Simulation summary

compound	space group	system	functional	remark	result
MgCuAs	-	(11-20) film, about 8 Å thick (on the ordered crystal's own axes), with Hg for the outermost Mg	HSEsol+SOC	-	calculated bandgap 0.70 eV
Cd3Zn2Te5	I-4m2	(100) surface, 4.5 Å film	DFT (PBEsol)	-	electron affinity (EA) 3.28 eV
Pd$_3$PtW$_2$	-	thin (110)-oriented layer, about 9 Å thick (on the ordered crystal's own axes)	r2SCAN meta-GGA	-	average DOS within approximately ±0.2 eV of the Fermi level 0.537 states/eV per atom
Co$_2$Fe$_3$Ni$_7$	Amm2	neutral C interstitial, 24-atom cell, from the pure elements	PET-OMat-S (machine-learned potential)	-	formation energy E$_f$ 0.65 eV
VW	Imma	-	PET-OMAD-S (machine-learned potential)	-	volume per atom 14.3 Å3/atom
MoSSe	-	substitutional P impurity at the S site in a sheet, 1 in 12	DFT (PBEsol)	doubtful	electron affinity (EA) 5.69 eV
GeNSc$_2$	R$\bar{3}$m	-	optB88-vdW	-	average DOS within approximately ±0.4 eV of the Fermi level 0.305 states/eV per atom
Ga$_2$Pt$_2$Zn	P$\bar{3}$m1	substitutional Cu impurity at the Zn site, 1 in 6	HSE06 hybrid DFT	-	substitution energy E$_{sub}$ 0.76 eV
NbO	Pm$\bar{3}$m	substitutional Al impurity at the Nb site, 1 in 12	r2SCAN meta-GGA	-	average DOS within approximately ±0.4 eV of the Fermi level 0.317 states/eV per atom
Cr$_4$ScTa	F$\bar{4}$3m	substitutional Hf impurity at the Sc site, 1 in 4	WC	doubtful: it includes the strain energy of another functional's geometry	substitution energy E$_{sub}$ -0.59 eV
CoGeNb (010)	Pnma	5.6 Å film	r2SCAN meta-GGA	-	average DOS within approximately ±0.2 eV of the Fermi level 1.094 states/eV per atom
Cu4In3AlSe8	P1	Ge substituting for In (site 3 of 3), 1 in 6	HSE06 hybrid DFT	-	calculated E$_{LUMO}$ − E$_{HOMO}$ 0.000 eV